Relaxed structures from a DFT study of Hf on Al's site next to a vacancy of La in LaAlO3 (R-3c)

They can include metastable forms and reference structures, such as a clean host or a free molecule. Learned potentials proposed many of the starting structures, and made any amorphous part.

A periodic cell (Al31HfLa31O96, charge -1, net moment 1 μB), relaxed in HSE06:
159
Lattice="0 0 -13.0697 0 -12.3752 4.3566 -10.7172 6.1876 4.3566" pbc="T T T"
La -0.043 -3.034 -11.895
O -1.354 -0.646 -11.907
Al -0.003 -6.185 -10.884
O -0.14 -4.589 -9.871
La -2.684 -4.624 -9.777
O -1.244 -2.161 -9.781
La -5.334 0.001 -9.812
O -2.805 0.042 -9.835
La -0.014 0.007 -9.805
O -1.195 -7.066 -9.69
O -3.918 -2.401 -9.724
O -6.54 2.209 -9.699
Al -0.032 -12.337 -8.686
Al -2.677 -7.745 -8.708
Al 0 -3.097 -8.714
Al -8.018 1.548 -8.691
O -4.128 -4.076 -7.653
O -1.433 -3.786 -7.68
O -4.146 0.878 -7.702
O -1.477 -8.724 -7.607
La 0 -6.192 -7.626
La -8.03 -1.556 -7.618
O -5.235 -1.598 -7.556
La -2.692 -1.538 -7.637
O -6.829 0.576 -7.595
O -1.453 0.598 -7.608
La -5.351 3.079 -7.628
O -9.443 5.254 -7.608
O -2.543 -6.245 -7.542
O -7.875 3.042 -7.53
Al -0.008 -9.281 -6.538
Al -8.037 -4.627 -6.53
Al -2.688 -4.637 -6.542
Al -5.363 0.003 -6.527
Al -8.039 4.637 -6.527
O -2.865 -3.03 -5.582
O -3.89 -9.869 -5.469
La -2.678 -7.758 -5.467
O -5.486 -7.684 -5.513
O -0.154 -7.687 -5.525
La -5.366 -3.071 -5.472
La -0.006 -3.076 -5.516
O -8.156 -3.016 -5.531
O -9.253 -0.568 -5.458
O -3.909 -0.579 -5.484
O -5.491 1.604 -5.52
O -1.202 -10.151 -5.352
La -8.006 -7.667 -5.419
O -3.919 -5.501 -5.376
O -6.59 -5.229 -5.422
O -1.25 -5.216 -5.426
La -10.712 -3.076 -5.432
O -6.571 -0.863 -5.359
O -1.21 -0.876 -5.396
La -8.016 1.549 -5.436
La -2.688 1.546 -5.435
O -9.283 3.774 -5.388
O -9.25 -5.44 -5.35
Al -2.676 -10.828 -4.362
Al -5.356 -6.191 -4.352
Al 0 -6.217 -4.368
Al -8.03 -1.533 -4.355
Al -2.724 -1.532 -4.355
Al -5.361 3.084 -4.352
O -1.52 -2.568 -3.438
O -4.215 -2.244 -3.429
La -0.011 -9.303 -3.274
O -4.119 -7.142 -3.285
O -6.787 -6.873 -3.32
O -1.455 -6.879 -3.331
La -2.746 -4.691 -3.325
La -8.057 -4.65 -3.258
O -6.85 -2.527 -3.252
O -9.509 -2.203 -3.349
O -2.555 0.035 -3.322
O -9.476 2.141 -3.279
O -4.108 2.176 -3.287
O -6.797 2.406 -3.329
La -8.04 4.629 -3.26
O -2.553 -9.324 -3.207
O -10.559 -4.665 -3.186
O -5.201 -4.697 -3.153
O -7.896 -0.046 -3.204
La -5.282 -0.017 -3.208
O -10.575 4.597 -3.212
Al -2.693 -7.731 -2.184
Al -5.383 -3.038 -2.212
Al -8.03 1.539 -2.184
Al -2.684 1.497 -2.158
Hf -0.087 -3.043 -2.143
O -2.874 -6.11 -1.17
O -5.547 -1.511 -1.152
O -8.163 3.145 -1.173
O -0.142 -10.776 -1.143
O -6.612 -8.337 -1.068
O -1.256 -8.321 -1.074
La -5.398 -6.241 -1.075
O -8.156 -6.137 -1.144
O -9.235 -3.664 -1.1
O -3.9 -3.692 -1.107
La -8.033 -1.524 -1.091
O -0.005 -1.372 -1.109
O -6.624 0.938 -1.074
La -5.341 3.064 -1.086
O -3.932 -8.585 -1.037
O -6.522 -3.981 -0.997
O -9.282 0.673 -1.043
O -3.999 0.815 -1.04
O -1.224 -4.102 -0.89
Al 0.001 -9.28 0.007
Al -8.023 -4.636 0.009
Al -5.305 -0.026 -0.021
Al -2.657 -4.679 0.083
O -9.484 4.028 0.916
O -1.424 -9.956 1.04
O -9.504 -5.289 1.012
O -4.182 -5.298 0.97
O -6.803 -0.688 1.025
La -2.695 1.444 1.027
La -0.076 -12.293 1.093
La -2.704 -7.792 1.114
O -6.834 -5.626 1.108
La -5.324 -3.035 1.084
O -9.475 -1.005 1.066
La -7.973 1.511 1.069
O -6.83 3.682 1.113
O -5.232 -7.776 1.155
O -1.501 -5.676 1.153
O -7.873 -3.153 1.165
O -2.566 -3.202 1.236
O -4.157 -0.889 1.179
O -10.535 1.397 1.152
O -5.261 1.511 1.155
Al -2.68 -1.541 2.13
Al -10.714 -6.177 2.177
Al -5.365 -6.179 2.174
Al -8.029 -1.558 2.171
Al -5.356 3.09 2.177
O -2.811 -9.207 3.183
O -3.893 -6.753 3.246
O -9.233 -6.744 3.22
O -5.497 -4.583 3.182
O -8.178 0.043 3.198
O -1.221 -11.348 3.291
La -8.024 -4.627 3.258
O -9.281 -2.408 3.327
O -6.6 -2.138 3.273
La -10.686 -0.075 3.296
O -9.154 2.523 3.286
O -6.566 -7.048 3.355
Al -8.023 -7.711 4.338
Al -5.36 -3.094 4.346
O -4.154 -8.396 5.36
La -5.363 -6.198 5.436
O -9.477 -4.044 5.439
O -6.803 -3.777 5.376
O -9.522 0.892 5.362
O -7.89 -6.224 5.526
O -10.564 -1.588 5.507

A periodic cell (Al31HfLa31O96, charge -2), relaxed in HSE06:
159
Lattice="0 0 -13.0697 0 -12.3752 4.3566 -10.7172 6.1876 4.3566" pbc="T T T"
O -1.413 -0.627 -11.967
Al -2.67 -1.545 -10.889
O -1.246 -7.113 -9.801
La -2.668 -4.647 -9.798
O -0.193 -4.639 -9.81
O -1.259 -2.168 -9.795
La -5.347 0.02 -9.79
O -2.843 -0.009 -9.804
La -0.112 0.016 -9.788
Al -2.681 -7.731 -8.706
Al -0.005 -3.098 -8.718
Al -8.036 1.549 -8.71
O -1.444 -8.679 -7.659
O -4.131 0.902 -7.653
O -9.462 5.208 -7.687
La -2.679 -10.819 -7.618
La -5.348 -6.197 -7.616
O -2.484 -6.193 -7.62
La -0.008 -6.18 -7.63
O -4.11 -4.043 -7.643
O -1.432 -3.732 -7.625
O -5.166 -1.574 -7.581
La -2.69 -1.555 -7.608
O -6.791 0.601 -7.62
O -1.485 0.555 -7.608
O -7.832 3.08 -7.615
Al -8.049 4.618 -6.559
Al -5.354 -9.278 -6.536
Al -0.031 -9.246 -6.54
Al -2.684 -4.657 -6.531
Al -5.348 0.006 -6.53
Al -0.044 0.008 -6.505
O -0.177 -7.633 -5.577
O -1.311 -10.224 -5.542
O -3.943 -9.915 -5.463
O -3.929 -5.591 -5.465
O -6.607 -5.258 -5.451
O -8.198 -3.09 -5.456
O -2.893 -3.086 -5.456
O -9.262 -0.59 -5.473
La -8.033 1.551 -5.463
O -5.55 1.57 -5.466
O -9.301 3.686 -5.467
La -2.607 -7.78 -5.384
O -5.546 -7.738 -5.44
O -1.268 -5.228 -5.419
La -5.364 -3.088 -5.447
La -0.004 -3.111 -5.433
O -1.255 -0.964 -5.439
O -6.588 -0.915 -5.415
O -3.914 -0.577 -5.438
Al -5.344 -6.186 -4.363
Al -8.042 -1.538 -4.36
Al -2.685 -1.532 -4.359
Al -2.642 -10.799 -4.339
O -9.51 -2.139 -3.358
La -5.308 -9.283 -3.275
O -2.665 -9.287 -3.264
O -4.103 -7.084 -3.26
O -6.779 -6.797 -3.267
O -1.44 -6.777 -3.268
O -10.528 -4.656 -3.28
La -2.666 -4.65 -3.275
La -8.048 -4.635 -3.334
O -5.153 -4.617 -3.304
O -6.809 -2.484 -3.26
O -1.446 -2.486 -3.267
O -4.125 -2.13 -3.276
O -7.865 -0.003 -3.251
La -5.351 0.02 -3.282
O -2.481 -0.009 -3.252
La -0.006 0.002 -3.269
O -4.095 2.147 -3.297
O -9.446 2.178 -3.291
O -6.772 2.458 -3.263
O -10.56 4.604 -3.253
La -8.076 4.591 -3.238
Al -2.627 -7.769 -2.2
Al -5.341 -3.077 -2.193
Al -0.003 -3.101 -2.174
Al -8.039 1.557 -2.184
O -9.263 -3.615 -1.271
La -2.61 -10.766 -1.151
La -0.001 -6.282 -1.16
O -8.301 -6.239 -1.178
O -3.958 -8.621 -1.084
O -6.626 -8.328 -1.056
La -5.289 -6.234 -1.111
O -2.844 -6.177 -1.102
O -6.493 -4.05 -1.12
O -1.219 -4.035 -1.073
O -3.881 -3.681 -1.108
O -5.555 -1.543 -1.079
La -2.67 -1.53 -1.105
O -0.204 -1.541 -1.105
La -8.087 -1.44 -1.076
O -3.948 0.619 -1.115
O -9.311 0.678 -1.112
O -6.63 0.923 -1.081
O -8.207 3.104 -1.104
La -5.359 3.09 -1.082
O -0.179 -10.911 -0.963
O -1.324 -8.353 -0.994
Al -5.35 -9.278 0.002
Al -0.003 -9.282 -0.046
Hf -8.123 -4.59 0.03
Al -2.657 -4.643 -0.009
Al -10.716 -0.044 0.013
Al -5.359 0.01 0
Al 0 -0.006 -0.001
Al -8.036 4.637 0.009
O -1.415 -9.898 1.126
O -5.141 -7.766 1.13
La -2.656 -7.744 1.082
O -6.742 -5.673 1.109
O -1.434 -5.569 1.097
O -4.104 -5.255 1.078
La -5.28 -3.055 1.112
O -2.503 -3.094 1.095
La 0 -3.111 1.071
O -4.077 -0.915 1.076
O -9.364 -0.78 1.067
O -6.738 -0.576 1.129
La -8.06 1.53 1.107
O -10.553 1.56 1.091
O -5.164 1.566 1.067
O -6.792 3.713 1.1
O -9.467 4.012 1.095
O -9.507 -5.402 1.159
O -7.736 -2.997 1.168
Al -2.679 -10.826 2.168
Al -5.344 -6.203 2.198
Al -8.057 -1.51 2.199
O -5.569 -4.623 3.246
O -1.266 -11.446 3.287
O -2.885 -9.271 3.256
La -0.006 -9.276 3.255
O -6.588 -7.133 3.298
O -9.287 -6.832 3.295
O -3.923 -6.772 3.292
La -8.106 -4.612 3.343
O -3.93 -2.475 3.261
O -6.586 -2.108 3.315
O -8.216 0.029 3.281
O -6.604 2.162 3.266
O -9.273 2.505 3.276
La -8.03 4.632 3.266
O -9.236 -2.422 3.366
Al -5.367 -3.093 4.357
O -4.116 -8.342 5.442
O -7.858 -6.185 5.449
O -6.791 -3.723 5.439
La -8.049 -1.539 5.436
O -9.47 0.944 5.443
O -9.454 -4.019 5.457
O -10.544 -1.547 5.462
Al -8.035 -4.639 6.532
Al -10.715 0.004 6.521
O -9.285 -5.565 7.619

A periodic cell (Al31HfLa31O96, charge -1, net moment 1 μB), relaxed in DD-r2SCAN (22.6% exact exchange):
159
Lattice="0 0 -13.0462 0 -12.3347 4.3487 -10.6821 6.1673 4.3487" pbc="T T T"
La -0.04 -3.022 -11.877
O -1.338 -0.672 -11.89
Al -0.003 -6.166 -10.863
La -2.677 -4.613 -9.759
O -0.105 -4.576 -9.849
O -1.257 -2.182 -9.764
La -5.32 0.001 -9.795
O -2.764 0.04 -9.817
La -0.015 0.007 -9.787
O -1.212 -7.016 -9.677
O -3.924 -2.365 -9.709
O -6.54 2.232 -9.687
Al -0.033 -12.296 -8.671
Al -2.669 -7.719 -8.693
Al -0.001 -3.086 -8.698
Al -7.992 1.541 -8.674
O -1.411 -3.801 -7.665
O -4.114 0.848 -7.685
O -1.452 -8.657 -7.592
La 0.001 -6.172 -7.612
O -4.099 -4.028 -7.635
La -8.004 -1.547 -7.605
La -2.682 -1.53 -7.625
O -6.788 0.608 -7.581
O -1.431 0.628 -7.596
La -5.333 3.07 -7.614
O -9.396 5.271 -7.591
O -2.573 -6.219 -7.535
O -5.255 -1.589 -7.547
O -7.889 3.038 -7.522
Al -0.007 -9.25 -6.526
Al -8.013 -4.612 -6.518
Al -2.68 -4.622 -6.531
Al -5.346 0.003 -6.515
Al -8.014 4.623 -6.516
O -2.818 -3.026 -5.564
O -3.895 -9.866 -5.459
O -5.435 -7.66 -5.5
La -2.671 -7.735 -5.456
O -0.117 -7.665 -5.509
La -5.349 -3.063 -5.462
La -0.008 -3.068 -5.505
O -8.097 -3.01 -5.519
O -3.915 -0.609 -5.476
O -5.438 1.595 -5.505
La -7.976 -7.65 -5.409
O -3.925 -5.455 -5.37
O -6.585 -5.24 -5.412
O -1.264 -5.233 -5.421
La -10.681 -3.068 -5.424
O -6.57 -0.832 -5.352
O -1.228 -0.844 -5.391
O -9.241 -0.598 -5.448
La -7.994 1.54 -5.425
La -2.681 1.539 -5.427
O -9.27 3.79 -5.38
O -1.218 -10.089 -5.347
O -9.238 -5.396 -5.343
Al -2.668 -10.792 -4.355
Al -0.002 -6.196 -4.361
Al -5.337 -6.169 -4.343
Al -8.006 -1.529 -4.348
Al -2.718 -1.523 -4.347
Al -5.344 3.072 -4.344
O -1.5 -2.518 -3.427
O -4.185 -2.261 -3.42
La -0.008 -9.268 -3.268
O -4.09 -7.091 -3.279
O -6.746 -6.877 -3.311
O -1.433 -6.885 -3.324
La -2.733 -4.666 -3.321
La -8.032 -4.631 -3.253
O -9.459 -2.226 -3.34
O -2.579 0.037 -3.317
O -9.429 2.165 -3.271
O -4.08 2.199 -3.276
O -6.758 2.369 -3.322
La -8.014 4.619 -3.255
O -2.578 -9.292 -3.204
O -10.561 -4.648 -3.183
O -6.812 -2.491 -3.249
O -7.91 -0.044 -3.2
La -5.265 -0.015 -3.203
O -10.575 4.585 -3.208
O -5.209 -4.68 -3.146
Al 0.001 -12.324 -2.176
Al -2.685 -7.704 -2.18
Al -5.369 -3.024 -2.21
Al -8.004 1.534 -2.179
Al -2.676 1.491 -2.153
Hf -0.09 -3.032 -2.137
O -2.836 -6.091 -1.166
O -8.1 3.133 -1.168
O -0.109 -10.742 -1.139
O -6.606 -8.34 -1.07
O -1.267 -8.319 -1.074
La -5.384 -6.228 -1.074
O -8.096 -6.122 -1.136
O -9.223 -3.684 -1.099
O -3.893 -3.689 -1.105
La -8.008 -1.522 -1.087
O -5.507 -1.509 -1.148
O -6.616 0.907 -1.075
La -5.327 3.058 -1.085
O -3.937 -8.532 -1.037
O -6.516 -3.945 -0.999
O -9.269 0.702 -1.041
O -3.998 0.827 -1.041
O -1.238 -4.066 -0.888
Al 0 -9.249 0.007
Al -7.996 -4.621 0.009
Al -5.287 -0.028 -0.023
Al -2.647 -4.665 0.087
O -9.427 3.978 0.923
O -1.407 -9.947 1.037
O -9.454 -5.301 1.015
O -4.152 -5.306 0.968
O -6.765 -0.707 1.028
La -2.683 1.444 1.026
La -0.072 -12.254 1.093
La -2.693 -7.762 1.111
O -5.252 -7.748 1.149
O -6.796 -5.574 1.109
La -5.307 -3.023 1.085
O -9.428 -0.965 1.069
O -10.546 1.398 1.141
La -7.95 1.511 1.067
O -5.273 1.509 1.147
O -6.787 3.702 1.11
O -1.478 -5.628 1.152
O -2.589 -3.191 1.232
O -7.886 -3.136 1.156
O -4.128 -0.862 1.174
Al -2.672 -1.537 2.125
Al -5.348 -6.156 2.169
Al -8.003 -1.551 2.168
Al -5.337 3.08 2.172
O -2.77 -9.183 3.185
O -9.225 -6.754 3.22
O -3.899 -6.764 3.237
O -5.443 -4.571 3.182
O -8.117 0.039 3.199
O -10.654 4.797 3.249
O -1.227 -11.335 3.28
O -6.565 -6.994 3.346
La -8.001 -4.616 3.254
O -9.268 -2.375 3.319
O -6.595 -2.163 3.264
La -10.657 -0.073 3.288
O -9.145 2.478 3.282
Al -7.997 -7.686 4.331
Al -5.343 -3.083 4.339
O -4.121 -8.395 5.355
La -5.344 -6.173 5.428
O -9.431 -4.002 5.43
O -6.764 -3.793 5.369
O -9.471 0.857 5.358
O -7.901 -6.201 5.514
O -10.565 -1.582 5.495

A periodic cell (Al31HfLa31O96, charge -2), relaxed in DD-r2SCAN (22.6% exact exchange):
159
Lattice="0 0 -13.0462 0 -12.3347 4.3487 -10.6821 6.1673 4.3487" pbc="T T T"
O -1.4 -0.654 -11.949
Al -2.665 -1.54 -10.868
O -1.261 -7.06 -9.78
La -2.663 -4.634 -9.78
O -0.16 -4.622 -9.795
O -1.27 -2.187 -9.78
La -5.334 0.018 -9.772
O -2.807 -0.008 -9.788
La -0.109 0.016 -9.771
O -6.601 2.188 -9.78
Al -2.675 -7.707 -8.689
Al -0.008 -3.088 -8.7
Al -8.014 1.542 -8.694
O -9.422 5.226 -7.66
La -2.674 -10.783 -7.604
O -1.426 -8.621 -7.642
La -5.333 -6.178 -7.6
O -2.517 -6.175 -7.603
La -0.012 -6.163 -7.613
O -4.085 -4.001 -7.622
O -1.416 -3.751 -7.616
O -5.188 -1.567 -7.569
La -2.684 -1.549 -7.595
O -6.756 0.63 -7.603
O -1.47 0.571 -7.595
O -4.103 0.872 -7.636
O -7.853 3.068 -7.601
Al -5.338 -9.248 -6.522
Al -0.036 -9.218 -6.527
Al -2.677 -4.642 -6.518
Al -5.334 0.005 -6.517
Al -0.048 0.007 -6.493
Al -8.025 4.601 -6.545
O -0.147 -7.613 -5.56
O -1.324 -10.165 -5.528
O -3.948 -9.911 -5.45
O -9.252 -0.618 -5.46
O -5.499 1.56 -5.452
La -2.601 -7.755 -5.372
O -5.493 -7.711 -5.433
O -9.272 -5.52 -5.436
O -3.935 -5.539 -5.448
O -6.603 -5.27 -5.441
O -1.277 -5.242 -5.415
O -8.14 -3.081 -5.445
La -5.346 -3.08 -5.436
O -2.846 -3.078 -5.444
La -0.008 -3.1 -5.422
O -6.588 -0.885 -5.405
O -1.27 -0.929 -5.423
O -3.923 -0.612 -5.428
La -8.01 1.543 -5.448
O -9.286 3.704 -5.448
Al -5.329 -6.169 -4.354
Al -8.019 -1.535 -4.35
Al -2.635 -10.765 -4.329
Al -0.002 -6.213 -4.333
Al -2.678 -1.53 -4.35
La -5.301 -9.255 -3.266
O -2.68 -9.258 -3.257
O -4.079 -7.04 -3.253
O -6.746 -6.81 -3.266
O -1.431 -6.774 -3.263
O -10.534 -4.64 -3.276
La -8.025 -4.621 -3.327
O -5.177 -4.609 -3.291
La -2.66 -4.636 -3.267
O -6.772 -2.447 -3.253
O -1.427 -2.449 -3.257
O -9.462 -2.163 -3.346
O -4.097 -2.158 -3.272
La -5.335 0.016 -3.273
La -0.011 0.001 -3.261
O -9.406 2.195 -3.278
O -4.072 2.168 -3.283
O -6.741 2.421 -3.26
O -7.875 -0.004 -3.245
O -2.515 -0.009 -3.246
O -10.563 4.585 -3.243
La -8.048 4.574 -3.232
Al -2.62 -7.745 -2.195
Al -5.325 -3.068 -2.188
Al -0.005 -3.093 -2.169
Al -8.015 1.548 -2.178
Al -2.673 1.542 -2.184
O -9.26 -3.64 -1.267
La -0.002 -6.261 -1.154
O -8.227 -6.223 -1.17
La -2.604 -10.736 -1.146
O -3.959 -8.571 -1.079
O -6.617 -8.336 -1.061
La -5.278 -6.211 -1.108
O -2.809 -6.159 -1.097
O -6.495 -4 -1.116
O -1.238 -3.99 -1.069
O -3.89 -3.701 -1.104
O -5.5 -1.536 -1.08
La -2.664 -1.529 -1.099
O -0.169 -1.538 -1.1
La -8.066 -1.443 -1.073
O -3.95 0.646 -1.104
O -9.293 0.695 -1.103
O -6.622 0.892 -1.082
O -8.147 3.09 -1.099
La -5.342 3.08 -1.079
O -0.147 -10.873 -0.966
O -1.333 -8.35 -0.995
Al -5.335 -9.251 0.002
Al -0.006 -9.252 -0.047
Hf -8.101 -4.575 0.034
Al -2.652 -4.63 -0.008
Al -5.344 0.008 0.001
Al -0.004 -0.006 0
Al -8.013 4.621 0.01
O -1.401 -9.896 1.119
O -5.167 -7.74 1.125
La -2.653 -7.72 1.079
O -6.706 -5.618 1.116
O -1.416 -5.525 1.095
O -4.077 -5.268 1.078
O -2.529 -3.085 1.095
La -0.002 -3.101 1.072
La -5.27 -3.046 1.113
O -4.056 -0.889 1.078
O -9.33 -0.76 1.072
O -6.708 -0.606 1.12
La -8.033 1.529 1.104
O -10.554 1.553 1.09
O -5.187 1.558 1.07
O -6.755 3.731 1.1
O -9.421 3.969 1.094
O -9.465 -5.418 1.157
O -7.744 -2.987 1.171
Al -5.329 -6.183 2.197
Al -0.001 -6.165 2.161
Al -8.035 -1.506 2.197
La -0.01 -9.247 3.249
O -5.511 -4.61 3.246
O -1.278 -11.44 3.276
O -2.841 -9.242 3.251
O -6.587 -7.08 3.293
O -9.277 -6.841 3.289
O -3.928 -6.784 3.284
La -8.082 -4.598 3.335
O -3.932 -2.439 3.261
O -6.581 -2.134 3.307
O -8.153 0.028 3.275
O -9.263 2.464 3.269
La -8.007 4.615 3.26
O -9.224 -2.388 3.363
Al -5.351 -3.084 4.351
O -4.089 -8.348 5.431
O -7.871 -6.166 5.441
O -6.756 -3.741 5.429
La -8.024 -1.535 5.43
O -9.427 0.906 5.43
O -9.413 -3.979 5.451
O -10.547 -1.546 5.456
Al -8.012 -4.626 6.521

A periodic cell (Al31HfLa31O96, charge -2), relaxed in r2SCAN:
159
Lattice="0 0 -13.1111 0 -12.3986 4.3704 -10.7375 6.1993 4.3704" pbc="T T T"
O -1.411 -0.648 -12.007
Al -2.678 -1.548 -10.922
O -1.262 -7.109 -9.829
La -2.676 -4.657 -9.828
O -0.173 -4.648 -9.841
O -1.272 -2.19 -9.828
La -5.361 0.018 -9.82
O -2.831 -0.009 -9.835
La -0.108 0.018 -9.818
O -6.629 2.186 -9.83
Al -2.689 -7.747 -8.733
Al -0.008 -3.104 -8.743
Al -8.055 1.55 -8.737
O -1.44 -8.677 -7.679
La -0.012 -6.195 -7.651
O -4.111 -4.032 -7.662
O -1.428 -3.759 -7.651
O -4.131 0.886 -7.675
O -9.475 5.242 -7.701
La -2.688 -10.84 -7.641
La -5.361 -6.209 -7.638
O -2.516 -6.207 -7.642
O -5.203 -1.576 -7.606
La -2.698 -1.558 -7.633
O -6.797 0.621 -7.641
O -1.483 0.569 -7.631
O -7.879 3.085 -7.639
Al -5.366 -9.296 -6.555
Al -0.036 -9.266 -6.558
Al -2.691 -4.666 -6.55
Al -8.067 4.624 -6.577
Al -5.362 0.005 -6.549
Al -0.048 0.008 -6.525
O -1.324 -10.228 -5.554
O -0.16 -7.653 -5.587
O -3.962 -9.953 -5.479
O -5.534 -7.753 -5.457
O -3.95 -5.58 -5.478
O -6.633 -5.289 -5.468
O -8.194 -3.097 -5.472
La -5.375 -3.096 -5.463
O -2.875 -3.094 -5.471
O -1.27 -0.946 -5.452
O -9.294 -0.612 -5.488
O -3.936 -0.603 -5.456
La -8.052 1.551 -5.476
O -5.539 1.569 -5.48
O -9.329 3.711 -5.478
La -2.615 -7.795 -5.399
O -1.28 -5.26 -5.439
La -0.007 -3.117 -5.449
O -6.615 -0.9 -5.431
Al -2.649 -10.821 -4.351
Al -5.357 -6.2 -4.375
Al -0.002 -6.246 -4.354
Al -8.06 -1.543 -4.372
Al -2.692 -1.538 -4.372
O -9.518 -2.165 -3.363
La -5.326 -9.302 -3.283
O -2.684 -9.306 -3.273
O -4.104 -7.084 -3.269
O -6.785 -6.833 -3.28
O -1.44 -6.804 -3.279
O -10.575 -4.664 -3.29
La -2.674 -4.66 -3.283
La -8.066 -4.645 -3.341
O -5.191 -4.63 -3.31
O -6.814 -2.47 -3.268
O -1.441 -2.472 -3.274
O -4.125 -2.157 -3.287
O -7.906 -0.004 -3.261
La -5.363 0.016 -3.289
O -2.514 -0.009 -3.263
La -0.01 0.001 -3.278
O -9.46 2.198 -3.295
O -4.098 2.169 -3.301
O -6.78 2.443 -3.275
O -10.604 4.613 -3.262
La -8.09 4.6 -3.249
Al -2.634 -7.785 -2.206
Al -5.353 -3.084 -2.199
Al -0.005 -3.109 -2.18
Al -8.057 1.556 -2.189
Al -2.687 1.551 -2.194
O -9.302 -3.649 -1.269
La -2.619 -10.792 -1.151
O -8.284 -6.256 -1.175
La -0.003 -6.293 -1.159
O -3.975 -8.624 -1.085
O -6.647 -8.368 -1.065
La -5.306 -6.243 -1.113
O -2.833 -6.191 -1.103
O -6.522 -4.034 -1.122
O -1.237 -4.022 -1.074
O -3.903 -3.71 -1.11
La -8.107 -1.452 -1.077
O -5.543 -1.546 -1.083
La -2.678 -1.537 -1.105
O -0.182 -1.546 -1.106
O -3.966 0.638 -1.112
O -9.337 0.689 -1.109
O -6.653 0.905 -1.086
O -8.201 3.107 -1.104
La -5.371 3.095 -1.084
O -0.161 -10.93 -0.97
O -1.334 -8.385 -1
Al -5.363 -9.298 0.003
Al -0.006 -9.301 -0.047
Al -2.665 -4.654 -0.008
Hf -8.142 -4.6 0.034
Al -5.372 0.008 0.002
Al -0.003 -0.006 0.001
Al -8.054 4.645 0.01
O -1.412 -9.937 1.127
O -5.181 -7.78 1.132
La -2.666 -7.76 1.085
O -6.747 -5.659 1.121
O -1.43 -5.563 1.101
O -4.105 -5.285 1.083
La -5.298 -3.063 1.117
O -2.531 -3.101 1.1
La -0.002 -3.116 1.077
O -4.081 -0.901 1.083
O -9.382 -0.773 1.076
O -6.748 -0.599 1.128
La -8.076 1.535 1.109
O -10.597 1.561 1.096
O -5.201 1.567 1.073
O -6.797 3.739 1.107
O -9.477 4 1.098
O -9.522 -5.428 1.162
O -7.777 -3.003 1.173
Al -5.356 -6.215 2.208
Al -0.001 -6.197 2.172
Al -8.078 -1.514 2.208
O -1.28 -11.488 3.294
O -2.869 -9.291 3.268
La -0.009 -9.295 3.266
O -6.614 -7.128 3.311
O -9.318 -6.865 3.303
O -3.942 -6.808 3.301
La -8.123 -4.621 3.349
O -5.554 -4.634 3.26
O -3.949 -2.461 3.276
O -6.611 -2.136 3.324
O -8.21 0.026 3.292
O -9.304 2.488 3.285
La -8.049 4.64 3.277
O -9.268 -2.412 3.376
Al -5.379 -3.101 4.373
O -4.116 -8.379 5.459
O -7.9 -6.198 5.468
O -9.466 -4.008 5.477
O -6.796 -3.751 5.456
O -10.589 -1.552 5.481
La -8.066 -1.544 5.456
O -9.482 0.923 5.458
Al -8.053 -4.65 6.554
O -9.316 -5.558 7.647
